DFT results

amorphous InGaZnO4 (cooled at 270 K/ps), O atom (bonded to 1 In, 1 Ga and 2 Zn; 3.18 Å from the defect) at an O vacancy holding two H (charge +2; as one H on metal and a hydroxyl; the missing O was bonded to 2 In and 2 Zn; nearest metals Zn at 1.7 Å, Zn at 1.9 Å, In at 2.9 Å, In at 3.4 Å and Ga at 3.5 Å) by r2SCAN (remark: such values missed their lab check; a learned potential made the glass; includes a lasting rearrangement of the glass) → nuclear quadrupole coupling constant C_Q of ¹⁷O 2.19 MHz, electric field gradient asymmetry parameter 0.32